{"compound": "NiC₂N₂SeS", "space_group": "Cm", "method": "N12-SX", "computed bandgap energy [eV]": 2.27}
{"compound": "Hg₂SiS₄", "space_group": "I4̄", "method": "TASK", "computed bandgap energy [eV]": 2.24}
{"compound": "AlInN₂", "space_group": "R3m", "system": "ε_biax = +1.6% in the (101̄0) plane", "method": "HSE06", "computed bandgap energy [eV]": 1.73, "expt.": "Al0.5In0.5N (alloy, wurtzite, P63mc): optical gap 2.56 eV (film, sputtered on sapphire, degenerate n-type 10^20-10^21 cm-3, Burstein-Moss shifted)"}
{"compound": "AuNaC₂", "space_group": "C2/m", "method": "HSE06", "computed bandgap energy [eV]": 1.78}
{"compound": "Sr2CdO3", "space_group": "P-3m1", "method": "LDA", "computed bandgap energy [eV]": 2.35}
{"compound": "YLaCN₂O₂", "space_group": "P3m1", "system": "under an applied pressure of 10 GPa", "method": "PBEsol", "computed bandgap energy [eV]": 3.87}
{"compound": "Cd₂CaSb₂", "space_group": "P3̄m1", "system": "under an applied pressure of 4 GPa", "method": "HSE06", "computed bandgap energy [eV]": 0.84}
{"compound": "Ga₂MoVTa₂", "space_group": "P4̄m2", "method": "PBEsol", "computed bandgap energy [eV]": 0.00}
{"compound": "VNbLu₂O₈", "space_group": "I4̄", "method": "BEEF-vdW", "computed bandgap energy [eV]": 2.69}
{"compound": "SnNi₆Hf", "space_group": "P4/mmm", "method": "PBEsol", "computed bandgap energy [eV]": 0.00}
{"compound": "YHfIn2", "space_group": "P4/mmm", "method": "r2SCAN+SOC", "computed bandgap energy [eV]": 0.00}
{"compound": "SnAg₄Sb", "space_group": "P4mm", "method": "HISS", "computed bandgap energy [eV]": 0.00}
{"compound": "RhIrRuW", "space_group": "F222", "method": "r2SCAN", "computed bandgap energy [eV]": 0.00}
{"compound": "Bi2Sb2SSeTe4", "space_group": "Cm", "method": "HSE06+D3(BJ)", "computed bandgap energy [eV]": 0.82}
{"compound": "BaMgAuGa2", "space_group": "Imm2", "method": "PBEsol", "computed bandgap energy [eV]": 0.00}
{"compound": "Tl₅Cl₂Br₃", "space_group": "C2/m", "method": "DD-r2SCANH", "computed bandgap energy [eV]": 3.72}